Calculated properties

When the gas-phase ion-pair dissociation e⁻ + WF3Cl → WF2Cl⁺ + F⁻ + e⁻ is calculated with CCSD(T)//ωB97X-D3(BJ) (remark: not checked against measurements; a ground state's spin is unsure), the thermodynamic threshold energy at 0 K is 10.21 eV.
When the gas-phase electron-impact dissociative ionization WOF + e⁻ → O⁺ + WF + 2e⁻ is calculated with r²SCAN-D4//ωB97X-D3(BJ) (remark: not checked against measurements), the thermodynamic threshold energy at 0 K is 21.52 eV.
When the gas-phase dissociative electron attachment e⁻ + PH2Et → PHEt⁻ + H is calculated with B2GP-PLYP-D3(BJ)//ωB97X-D3(BJ) (remark: not checked against measurements), the thermodynamic threshold energy at 0 K is 2.47 eV.
When the electron-attachment-induced cleavage of vapor-phase NbF2Cl2 into neutral NbFCl2 and the atomic fluorine anion is calculated with r²SCAN-D4//ωB97X-D3(BJ) (remark: not checked against measurements), the thermodynamic threshold energy at 0 K is 2.40 eV.
We ran CCSD(T)//ωB97X-D3(BJ) on the electron-attachment-induced fragmentation of vapor-phase RhHCl2 into RhCl2⁻ and neutral H (remark: not checked against measurements; a ground state's spin is unsure) and found that its thermodynamic threshold energy at 0 K is -1.00 eV.
When the gas-phase dissociative electron attachment e⁻ + GaH3(CO) → GaH2(CO) + H⁻ is calculated with PBE0-D3(BJ)//ωB97X-D3(BJ) (remark: not checked against measurements), the thermodynamic threshold energy at 0 K is 2.35 eV.
When the gas-phase dissociative ionization e⁻ + ZnMe(SMe) → Zn(SMe)⁺ + CH3 + 2 e⁻ is calculated with r²SCAN-D4//ωB97X-D3(BJ) (remark: not checked against measurements), the thermodynamic threshold energy at 0 K is 10.80 eV.
We ran B2GP-PLYP-D3(BJ)//ωB97X-D3(BJ) on the electron-attachment-induced cleavage of vapor-phase WS2 into neutral WS and the atomic sulfur anion (remark: not checked against measurements; a ground state's spin is unsure; spin-contaminated) and found that its thermodynamic threshold energy at 0 K is 3.35 eV.
When the gas-phase dissociative ionization e⁻ + Ge(O)Me → GeMe⁺ + O + 2 e⁻ is calculated with r²SCAN-D4//ωB97X-D3(BJ) (remark: not checked against measurements), the thermodynamic threshold energy at 0 K is 12.00 eV.
When the gas-phase dissociative ionization e⁻ + AlH(vinyl) → Al(vinyl)⁺ + H + 2 e⁻ is calculated with r²SCAN-D4//ωB97X-D3(BJ) (remark: not checked against measurements), the thermodynamic threshold energy at 0 K is 9.79 eV.
When the gas-phase dissociative electron attachment e⁻ + InBr3(thf) → InBr2(thf)⁻ + Br (thf: tetrahydrofuran) is calculated with ωB97M-V//ωB97X-D3(BJ) (remark: not checked against measurements), the thermodynamic threshold energy at 0 K is 0.53 eV.
We ran B2GP-PLYP-D3(BJ)//ωB97X-D3(BJ) on the gas-phase dissociative electron attachment e⁻ + Si2H4 → Si2H3⁻ + H (parent molecule: disilene) (remark: not checked against measurements) and found that its thermodynamic threshold energy at 0 K is 1.22 eV.
We ran CCSD(T)//ωB97X-D3(BJ) on the gas-phase dissociative ionization e⁻ + ScH2(NH2) → ScH2 + NH2⁺ + 2 e⁻ (remark: not checked against measurements) and found that its thermodynamic threshold energy at 0 K is 15.70 eV.
When the gas-phase ion-pair formation e⁻ + AuMe(N2) → AuMe⁻ + N2⁺ + e⁻ is calculated with PBE0-D3(BJ)//ωB97X-D3(BJ) (remark: not checked against measurements), the thermodynamic threshold energy at 0 K is 15.78 eV.
We ran r²SCAN-D4//ωB97X-D3(BJ) on e + ZrCl(OH) → OH + ZrCl+ + 2e (dissociative ionization, gas phase) (remark: not checked against measurements; a ground state's spin is unsure) and found that its thermodynamic threshold energy at 0 K is 12.18 eV.
When the electron-attachment-induced cleavage of vapor-phase PF2Br into neutral PF2 and the atomic bromine anion is calculated with ωB97M-V//ωB97X-D3(BJ) (remark: not checked against measurements), the thermodynamic threshold energy at 0 K is -0.28 eV.
When the electron-attachment-induced cleavage of vapor-phase GaOI into neutral GaO and the atomic iodine anion is calculated with r²SCAN-D4//ωB97X-D3(BJ) (remark: not checked against measurements), the thermodynamic threshold energy at 0 K is -0.43 eV.
We ran ωB97M-V//ωB97X-D3(BJ) on the gas-phase dissociative electron attachment e⁻ + Zr(GeH3)Cl3 → ZrCl3⁻ + GeH3 (remark: not checked against measurements; a ground state's spin is unsure) and found that its thermodynamic threshold energy at 0 K is 0.85 eV.
We ran B2GP-PLYP-D3(BJ)//ωB97X-D3(BJ) on the gas-phase ion-pair formation e⁻ + SiCl3(NMe2) → SiCl3⁻ + NMe2⁺ + e⁻ (remark: not checked against measurements; a ground state's spin is unsure; the ion is taken intact, though it has a lower isomer) and found that its thermodynamic threshold energy at 0 K is 10.12 eV.
When the gas-phase ion-pair formation e⁻ + SiF2(NEtMe) → SiF2⁻ + NEtMe⁺ (rearranged) + e⁻ is calculated with ωB97M-V//ωB97X-D3(BJ) (remark: not checked against measurements), the thermodynamic threshold energy at 0 K is 6.82 eV.
We ran CCSD(T)//ωB97X-D3(BJ) on dissociative electron attachment to gas-phase SiF3(O2CH) yielding rearranged SiF2(O2CH)⁻ and F (remark: not checked against measurements) and found that its thermodynamic threshold energy at 0 K is 4.38 eV.
We ran r²SCAN-D4//ωB97X-D3(BJ) on the electron-attachment-induced cleavage of vapor-phase ReO2F into neutral ReOF and the atomic oxygen anion (remark: not checked against measurements) and found that its thermodynamic threshold energy at 0 K is 5.65 eV.
When electron ionization of gaseous MnH(CO)5 with neutral loss of MnH(CO)4 to leave CO⁺ and 2 free electrons is calculated with B2GP-PLYP-D3(BJ)//ωB97X-D3(BJ) (remark: not checked against measurements), the thermodynamic threshold energy at 0 K is 16.32 eV.
When the gas-phase dissociative ionization e⁻ + TaCl4(OSiMe3) → TaCl4 + OSiMe3⁺ (rearranged) + 2 e⁻ is calculated with r²SCAN-D4//ωB97X-D3(BJ) (remark: not checked against measurements), the thermodynamic threshold energy at 0 K is 11.00 eV.
We ran CCSD(T)//ωB97X-D3(BJ) on the gas-phase dissociative ionization e⁻ + MgH(vinyl) → Mg(vinyl) + H⁺ + 2 e⁻ (remark: not checked against measurements) and found that its thermodynamic threshold energy at 0 K is 16.59 eV.
We ran B2GP-PLYP-D3(BJ)//ωB97X-D3(BJ) on the gas-phase electron-impact dissociative ionization NiO(OH) + e⁻ → O⁺ + Ni(OH) + 2e⁻ (remark: not checked against measurements; spin-contaminated; an electronic state is unsure) and found that its thermodynamic threshold energy at 0 K is 17.55 eV.
When the gas-phase EI fragmentation CF3SH + e⁻ → [CF2SH]⁺ + F + 2e⁻ (parent molecule: trifluoromethanethiol) is calculated with PBE0-D3(BJ)//ωB97X-D3(BJ) (remark: not checked against measurements), the thermodynamic threshold energy at 0 K is 12.66 eV.
When the gas-phase ion-pair dissociation e⁻ + MoFCl2 → MoCl2⁺ + F⁻ + e⁻ is calculated with B2GP-PLYP-D3(BJ)//ωB97X-D3(BJ) (remark: not checked against measurements), the thermodynamic threshold energy at 0 K is 10.43 eV.
When the gas-phase dissociative electron attachment e⁻ + Hf(iPr)Cl3 → HfCl3 + iPr⁻ is calculated with PBE0-D3(BJ)//ωB97X-D3(BJ) (remark: not checked against measurements), the thermodynamic threshold energy at 0 K is 3.34 eV.
When the gas-phase dissociative electron attachment e⁻ + Ge(OEt)3 → Ge(OEt)2⁻ + OEt is calculated with ωB97M-V//ωB97X-D3(BJ) (remark: not checked against measurements; a structure keeps a stray imaginary mode), the thermodynamic threshold energy at 0 K is 1.14 eV.
When the gas-phase dissociative electron attachment e⁻ + MoCl(OH) → MoCl⁻ + OH is calculated with r²SCAN-D4//ωB97X-D3(BJ) (remark: not checked against measurements; a ground state's spin is unsure), the thermodynamic threshold energy at 0 K is 2.83 eV.
We ran ωB97M-V//ωB97X-D3(BJ) on electron ionization of gaseous Mo(OH)2 with neutral loss of Mo(OH) to leave OH⁺ and 2 free electrons (remark: not checked against measurements) and found that its thermodynamic threshold energy at 0 K is 17.24 eV.